C8H8OS2 (P-1) (+1.5% biaxial strain in the (001) plane) was studied in r²SCAN+D3(BJ), where its lattice constant a equals 6.846 Å, its lattice constant b equals 7.948 Å, its lattice constant c equals 8.048 Å, its density equals 1.539 g/cm³, its mean distance to the nearest neighbour equals 1.213 Å and its shortest distance from C to its first shell of neighbours equals 1.088 Å.
Within GGA-PBEsol, LaCoAs (#109) (using the LaPtAs cell parameters) is found to have a theoretical band gap of 0.00 eV.
TiV3Si2C6 (P3m1) was studied in r²SCAN, where its volume equals 11.3 Å³ per atom.
Within HSE06, Rb2SrSn2S4 (C2/m) is found to have a lattice constant a of 17.84 Å, a lattice constant b of 4.131 Å, a lattice constant c of 8.493 Å, a density of 3.718 g/cm³, a mean distance to the nearest neighbour of 2.757 Å and a β of the conventional cell of 117.0 °.
Within rev-vdW-DF2, HfClI3 (#186) is found to have a formation energy of -1.34 eV per atom.
NaFeP (P4/nmm) (at 1.5 GPa) was studied in TPSS, where its density of states within about 0.2 eV of the Fermi level equals 0.395 states/eV per atom.
hcp magnesium metal (#194) was studied in LDA (remark: doubtful), where its density of states within about 0.2 eV of the Fermi level equals 0.370 states/eV per atom.
Within PET-MAD-S 1.6 (machine-learned potential), Ta2Si (I4/mcm) (-1.6% uniaxial strain along [100]) is found to have a volume of 15.8 Å³ per atom.
Within MVS, GeSi6C (#38) is found to have a density of states within about 0.2 eV of the Fermi level of 0.050 states/eV per atom.
Within r²SCAN, Mo3Ni5 (#25) is found to have a volume of 12.4 Å³ per atom.
Within optB88-vdW, Cu4I3Cl (#215) (-1.5% biaxial strain in (001), no Poisson relaxation) is found to have an electron effective mass of 0.18 electron masses.
Within r²SCAN, Ta5Mn4Ni (#123) (under 12 GPa) is found to have a volume of 13.6 Å³ per atom.